First-principles data

- GaSc2Sb (space group No. 63), uniaxial [001] strain of -2.4%: r²SCAN (remark: doubtful: the k-mesh, or the interpolation on it, may be too coarse) shortest Sc–neighbor distance in the first coordination shell 2.847 Å